Computed values

GdFe2 [Fd-3m], neutral carbon interstitial (C_i), 24-atom simulation cell, Fe-rich chemical potentials; MS-PBEl (remark: doubtful: it includes the strain energy of another functional's geometry); defect formation energy: 0.26 eV
ordered Zr0.8Ti0.2N (110) surface [I4/m], thickness t = 20.1 Å; r²SCAN+SOC; work function: 2.25 eV
Y3IrO (100) surface [Cmcm], thickness t = 7.3 Å; PBEsol; computed band gap: 0.00 eV
Ta2Pd3 [I4/mmm], niobium substitutional on tantalum (Nb_Ta), site fraction 1/10; HSE06; density of states within about 0.4 eV of the Fermi level: 0.525 states/eV per atom
Ru12Al2Ga [I4/m]; PET-OMat-S (machine-learned potential); energy of formation: -0.04 eV/atom
C15 NbCo2 [Fd-3m], hafnium substitutional on niobium (Hf_Nb), site fraction 1/8; PBEsol; density of states within about 0.4 eV of the Fermi level: 1.477 states/eV per atom; spin polarisation near the Fermi level: -4.49 %; net spin moment of the cell: 2.731 μB; largest spin moment on one atom: 0.187 μB
Ta2GaC MAX phase [P6_3/mmc], tin substitutional on tantalum (Sn_Ta), site fraction 1/16; PBEsol; substitution energy: 4.25 eV
delta′-NbN [P63/mmc], Rh substituting for Nb, 1 in 18; PBEsol; density of states within about 0.4 eV of the Fermi level: 0.241 states/eV per atom
Sr4SbTe3 [Pm-3m], neutral Sr vacancy (next to 6 Te), 32-atom cell; OFR2; density of states within about 0.4 eV of the Fermi level: 0.871 states/eV per atom
LaPdIn4 [Cmcm]; HISS; computed band gap: 0.00 eV
SnGe5 [P2_1], antimony substitutional on germanium (Sb_Ge) (site 5 of 5), site fraction 1/20; PET-OMat-S (machine-learned potential); substitution energy: 0.02 eV
SrPd6Sb4 [P-6m2], neutral palladium vacancy (V_Pd) (11-fold site), pure-element reservoirs, 33-atom supercell; PBEsol; defect formation energy: 1.05 eV
Na2MgSnSe4 (100) surface [I-4], thickness t = 17.2 Å; HSE06 (remark: doubtful: it includes the strain energy of another functional's geometry); surface energy: 0.32 J/m2
Ca4MgTe5 (11-20) surface [R-3m], thickness t = 8.8 Å; HSE06; ionization energy: 4.96 eV
HfAuIn (11-20) surface [P-6m2], thickness t = 7.0 Å; BEEF-vdW; work function: 4.52 eV
SrCu, (11-20) film, about 8 Å thick, with Au for the outermost Cu; optB88-vdW; density of states within about 0.2 eV of the Fermi level: 0.514 states/eV per atom